DFT (r2SCAN) run on orthorhombic perovskite erbium orthoaluminate (remark: 4f moments left out) finished: net magnetic moment μ = 0.0 μ_B/atom
DFT (r2SCAN) run on tetragonal DyCu₄Zn₂ in I4/mmm, (001) surface finished: surface energy σ = 1.6 J m⁻²
HSEsol run on hexagonal YAgO₂ in P6₃/mmc (remark: without LO-TO splitting) finished: top zone-centre optical mode = 673 cm-1
DFT (r2SCAN) run on CsReO4 in I41/a finished: ρ_calc = 4.95 g/cc, ΔE vs. competing phases = -200 meV per atom, E_coh per atom = 5.32 eV atom⁻¹ [measured: CsReO4 (orthorhombic H0_4, Pnma): density = 4.99 g/cm³]